r2SCAN+rVV10 gives orthorhombic GeInSr2Te5 (Cmc2_1) an average Bader volume per Sr atom of 20.7 Å3, an average Bader volume per In atom of 22.7 Å3, an average Bader volume per Ge atom of 20.9 Å3 and an average Bader volume per Te atom of 42.1 Å3.
r²SCAN predicts that tetragonal Ba2CuIr3Sn4 (P-4m2) has an E_form of -0.4 eV atom⁻¹.
r²SCAN gives skutterudite rhodium triphosphide an average Bader volume per Rh atom of 15.7 Å3 and an average Bader volume per P atom of 16.2 Å3.
r2SCAN+rVV10 predicts that Ba3SnO (Imma) has a ρ × λ (worst axis) of 982 ×10⁻¹⁶ Ω m².
r²SCAN gives orthorhombic HfMnS3Tl (Cmcm) a distance between the nearest manganese and sulfur atoms of 2.33 angstrom, a distance between the nearest hafnium and sulfur atoms of 2.59 angstrom and a distance between the nearest thallium and sulfur atoms of 3.23 angstrom.
r2SCAN+rVV10 predicts that C15H10Cl2N2O2 (P-1) has a distance between the nearest carbon and chlorine atoms of 1.73 angstrom.
r²SCAN gives tetragonal FeHf4Rh3 (P4/mmm) a largest local spin moment inside an integration sphere of 1.77 μB.
r2SCAN+rVV10 shifted to the HSE06 gap gives monoclinic BrH2I (Cm) a direct absorption onset at α = 1 μm⁻¹ of 5.40 eV, a calculated onset energy in excess of the band gap E_g of 0.70 eV, a direct absorption onset at α = 10 μm⁻¹ of 5.78 eV, a direct optical absorption coefficient α at λ = 589 nm of 0.00 per μm and an ideal PCE at 0.5 μm absorber thickness (direct transitions only) of 0.0 %.
r²SCAN predicts that monoclinic O24Ti7Zr5 (Pc) has an elastic constant C44 of 93.7 GPa, an elastic constant C55 of 34.4 GPa, an elastic constant C66 of 65.4 GPa, an elastic constant C15 of -3.9 GPa, an elastic constant C25 of -1.0 GPa and an elastic constant C35 of 4.7 GPa.
r²SCAN gives monoclinic C3Hf2Sb3Zr4 (C2/c) an E_form of -0.9 eV atom⁻¹.
r²SCAN gives monoclinic Ag2Al4Ga5 (C2/m) a silver 4d density of states at the Fermi energy per eV per silver atom of 0.053, a gallium 4s density of states at the Fermi energy per eV per gallium atom of 0.094, a gallium 4p density of states at the Fermi energy per eV per gallium atom of 0.25 and an aluminum 3p density of states at the Fermi energy per eV per aluminum atom of 0.25.
r²SCAN gives trigonal InLaPdPt (P-3m1) an average Bader volume per La atom of 21.3 Å3, an average Bader volume per Pd atom of 21.8 Å3, an average Bader volume per Pt atom of 25.0 Å3 and an average Bader volume per In atom of 20.3 Å3.